{"formula": "BeZn4S4Te", "sg": "#160", "case": "under uniaxial strain of -3.6% in the [11-20] direction", "xc": "r²SCAN", "minimum optical phonon frequency ω_min at the Γ point (imaginary modes negative) [cm^-1]": 36.55}